## Sc-decorated (001) Σ5 twist GB in BCC Mo, substituting for Mo, 1.01 solute atoms per nm²
r2SCAN meta-GGA results
min. Sc-Mo interatomic distance, d_min: 2.76 Å
net atomic charge of the Sc solute from Bader analysis: 1.43 e
expansion normal to the boundary relative to the clean boundary: 0.05 Å